- Al$_3$SiCN$_3$ in P3m1, (0001) face: r2SCAN (remark: may be polar) surface energy σ 3.5 J/m²
- Ga8BiAs7 in F-43m, (311) surface: r2SCAN+rVV10 surface energy σ 0.9 J/m²
- PtZr$_2$ in I4/mcm, (310) face: r2SCAN surface energy σ 1.9 J/m²
- Fe2CoB2 in P4/mbm, (111) surface: r2SCAN surface energy σ 2.9 J/m²
- GaMnV$_6$ in Pm$\bar{3}$, (110) face: r2SCAN surface energy σ 2.8 J/m²
- Al$_2$GaFe$_3$ in P6$_3$/mmc, (11$\bar{2}$0) face: r2SCAN surface energy σ 1.8 J/m²
- Al$_2$Pt$_2$Th in P4/nmm, (101) face: r2SCAN surface energy σ 1.5 J/m²
- Pt$_2$TiMg in Fm$\bar{3}$m, (221) face: r2SCAN surface energy σ 1.4 J/m²
- Tl$_4$Pt$_4$Rb$_3$ in I$\bar{4}$3m, (110) face: RPBE surface energy σ 0.1 J/m²
- Ti$_3$N$_2$ in R$\bar{3}$c, (11$\bar{2}$6) face: r2SCAN+rVV10 surface energy σ 2.8 J/m²
- Cu$_2$Ni$_3$Tb in P6/mmm, (20$\bar{2}$1) face, spin-unpolarized: r2SCAN surface energy σ 1.9 J/m²
- ZnCoSb$_2$ in P$\bar{3}$m1, (02$\bar{2}$1) face, spin-unpolarized: r2SCAN surface energy σ 0.8 J/m²
- AlMgAsTe in R3m, (11$\bar{2}$0) face: r2SCAN+rVV10 surface energy σ 0.6 J/m²
- NbNiB in Cmcm, (111) surface, no spin: r2SCAN surface energy σ 2.7 J/m²
- GaZn$_2$AgO$_4$ in Pmn2$_1$, (110) face: r2SCAN surface energy σ 0.8 J/m²
- hR24-tungsten triboride, (10$\bar{1}$4) face: r2SCAN+rVV10 surface energy σ 3.7 J/m²